First-principles data

At the r²SCAN level, Ag substituting for Ni in AuNiBi (space group F-43m) (1 in 8) shows a lattice constant a of 6.246 Å, a mean distance from the doped site to its 8 nearest neighbours of 2.845 Å and a change in volume per atom of 2.566 %.
At the SG4 level, La2NiN2 (space group I4/mmm, no. 139) shows a density of states within about 0.4 eV of the Fermi level of 0.424 states/eV per atom.
According to BEEF-vdW, SnSi2GeSe8 (space group C2, no. 5) (remark: doubtful) has a hole mass (harmonic mean over directions) of 0.666 m_e.
According to HSE, the Ni3AuSn6 (11-20) surface (space group R-3m, no. 166) (6.4 Å thick layer) has a computed band gap of 0.00 eV.
At the GGA-PBEsol level, the Co3Cu4 (110) surface (space group Imm2, no. 44) (10.1 Å thick layer) shows a density of states within about 0.2 eV of the Fermi level of 0.925 states/eV per atom, a spin polarisation near the Fermi level of -64.60 % and a largest spin moment on one atom of 1.681 μB.
According to BLYP, SrCaIrPtSn4 (space group Amm2, no. 38) has a density of states within about 0.4 eV of the Fermi level of 0.452 states/eV per atom and an energy of mixing from Sr2IrPtSn4 and Ca2IrPtSn4 in the Amm2 structure of -0.032 meV/atom.
According to GGA-PBEsol, a neutral interstitial N atom (N_{i}) in hP16-WB3 (space group P63/mmc, no. 194) (48 atoms/cell) has a density of states within about 0.4 eV of the Fermi level of 0.159 states/eV per atom.
At the r2SCAN+rVV10 level, the Y5Ag (110) surface (space group P4/mmm, no. 123) (10.0 Å thick layer) shows a density of states within about 0.2 eV of the Fermi level of 1.718 states/eV per atom.
At the GGA-PBEsol level, Hf7PdN8 (space group Cm, no. 8) (small pair separation) shows a density of states within about 0.4 eV of the Fermi level of 0.235 states/eV per atom.
According to r²SCAN, the Ti2Pd3 (110) surface (space group Cmcm, no. 63) (13.3 Å thick layer) has a density of states within about 0.2 eV of the Fermi level of 0.781 states/eV per atom.
According to GGA-PBEsol, the Rh3Pd (100) surface (space group I4/mmm, no. 139) (7.6 Å thick layer) has a work function of 5.27 eV.
At the HSE level, a Ge substitutional on Ga (Ge_{Ga}) in RuIr6Ga (space group P4/mmm, no. 123) (substituted fraction x = 1/4) shows a density of states within about 0.4 eV of the Fermi level of 0.432 states/eV per atom.
At the PET-OMat-S (machine-learned potential) level, Ni3PdAl4Pb4 (space group P-43m, no. 215) shows a transverse speed of sound in a polycrystal of 1.754 km/s and an elastic Debye temperature of 218.1 K.
At the MS-B86bl level, a neutral Pd vacancy (V_{Pd}) (site 2 of 5) in WPd12In3 (space group P4/mmm, no. 123) (32 atoms per supercell, pure elements as reference) (remark: doubtful: it includes the strain energy of another functional's geometry) shows a defect formation energy of 1.42 eV.
According to r2SCAN+D3(BJ), Hf2Pt3S7Se3 (space group Cm) has a mean spacing of the layers of 5.840 Å.
According to r2SCAN+SOC, the Nb2Ti3C5 (100) surface (space group C2/m, no. 12) (13.3 Å thick layer) has a density of states within about 0.2 eV of the Fermi level of 0.299 states/eV per atom.
According to rev-vdW-DF2, the Ca4BiTe2Br (100) surface (space group I4/mmm, no. 139) (15.7 Å thick layer) (remark: doubtful: it includes the strain energy of another functional's geometry) has a surface energy of 0.46 J/m2.
According to HSE, Ca4Ag2ZnGa (space group R-3m, no. 166) has a density of states within about 0.4 eV of the Fermi level of 0.514 states/eV per atom.
According to r²SCAN, the Pt7Au2 (0001) surface (space group P-31m, no. 162) (13.7 Å thick layer) has a surface energy of 1.57 J/m2.
According to rev-vdW-DF2, the (100) surface of Y4AsTe3 (space group I4/mmm) (6.0 Å film) has a computed band gap of 0.00 eV.
According to HSE, the (11-20) surface of Ta2AlC (space group R3m) (7.7 Å film) (remark: doubtful: it includes the strain energy of another functional's geometry) has a surface energy of 3.06 J/m2.
At the PET-MAD-S 1.6 (machine-learned potential) level, neutral In on the Ga site (In_{Ga}) (site 4 of 4) in ordered In0.125Ga0.875P (space group Amm2, no. 38) (32 atoms per supercell, pure elements as reference) shows a defect formation energy of 0.63 eV.
At the r²SCAN level, FeCo4Pd5PtCu (space group Pm, no. 6) (remark: doubtful: the k-mesh, or the interpolation on it, may be too coarse) shows a lattice constant a of 5.440 Å and a lattice constant b of 2.713 Å.
According to r²SCAN, neutral Rb on the Au site (Rb_{Au}) in Rb3K2AuBi2 (space group R-3m, no. 166) (32 atoms/cell) has a computed widest gap near the Fermi level of 0.629 eV and a computed gap between filled and empty levels of 0.629 eV.